Computed values

Formula  Symmetry  Theory  Fermi-level density of states [per eV per atom]
La3Ge4  Immm  r2SCAN  0.48